crystal, case, theory, remark, result
α-cristobalite SiO2(101) surface with 4.9 single silanol groups per nm², "band of the torsion of OH bonded to Hf (one mode per cell) at the reacting site after the step Hf-O-H* + SiH3(NiPr2) → Hf-O-SiH3* + HNiPr2 (earlier: HfCl4 binds at O-H and loses Cl as HCl, then H2O replaces the grafted group's Cl with OH, releasing HCl (three times)), 1.6 nm² surface cell", DFT-PBEsol, "such values missed their lab check in r2SCAN+rVV10; the product may have lower forms; less sure, as it couples to atoms that were held", harmonic frequency 415 cm^-1
"H–I bond cleavage in adsorbed HI, leaving H* and I*, on Al3Ti(110) with Al termination", -, r²SCAN+rVV10//rev-vdW-DF2, the same calculation in rev-vdW-DF2 missed its lab check; the saddle has no imaginary mode on a rigid slab; the top lies below the separated reactants or products, activation energy from the adsorbed reactant -0.01 eV; E_TS relative to the gas-phase reactant -0.29 eV
bare Ru(0001), "reaction BuCCH → C6H9* + H* (by C-H scission; BuCCH = 1-hexyne), 1.01 nm² cell", rev-vdW-DF2//r²SCAN+rVV10, r2SCAN+rVV10 missed its lab check on barriers, reaction barrier from the adsorbed state 0.66 eV; ΔE_TS (vs. separated reactants) -2.69 eV
gas-phase electron-impact dissociative ionization Nb(O)H2 + e⁻ → NbH2⁺ (rearranged) + O + 2e⁻, -, PBE0-D3(BJ)//ωB97X-D3(BJ), not checked against measurements, thermodynamic energy threshold E_thr at 0 K 14.61 eV